Calculated properties

Within DFT-r2SCAN, Hf₂NbSb in P4/mmm is found to have an average volume per atom of 21 A^3/atom.